Calculated properties

Calculations on MnCoPtNi in Pmmm with GGA-PBE yield a ΔE_f of -0.16 eV per atom.